Simulation summary

According to DFT (PBEsol), W-site Ta (TaW) (site 3 of 3) in monoclinic W3Mo2N5 in Cm, no. 8 (Ta doping level: 16.7%) (remark: doubtful: the cells may differ in a second way, such as a distortion that only some of them made, so their differences needn't come from the stated change) has a density of states within about 0.4 eV of the Fermi energy of 0.489 states/eV per atom.